tetragonal MoNi2Si2 in P4/mbm, tetragonal / PET-OMat-S (machine-learned potential) / formation energy: -0.41 eV/atom
monoclinic Mg4S2SeTe in Cm, monoclinic / LDA (remark: doubtful) / mean electron effective mass: 0.29 m_e
hexagonal Ti4C2SSe in P-6m2, hexagonal / LDA / density of states within about 0.2 eV of the Fermi level: 0.263 states/eV per atom
monoclinic MnHgSeTe in Cm, monoclinic / PBEsol / elastic Debye temperature: 144.9 K
cubic Ag3TaSe4 in P-43m, cubic / PBEsol / hole mass (harmonic mean over directions): 0.600 m_e / shear modulus (Hill average): 12.00 GPa / Young's modulus (Hill average): 31.13 GPa / elastic constant C11: 53.03 GPa / elastic constant C12: 11.82 GPa
monoclinic BaMgB2O5 in C2, monoclinic, -0.5% biaxial strain in the (100) plane / HSE12s / volume: 13.0 Å³/atom
orthorhombic Mg2Zn2S3Te in Amm2, orthorhombic, -2.4% uniaxial strain along [010] / r2SCAN / lowest optical phonon at the zone centre (negative if imaginary): 50.22 cm⁻¹ / mean electronic relative permittivity: 5.064 / long-wavelength refractive index (mean over directions): 2.250
triclinic C2INO in P-1, triclinic, on the lattice of C2BrNO / r2SCAN+D3(BJ) (remark: without LO-TO splitting) / highest zone-center phonon frequency: 2275 cm-1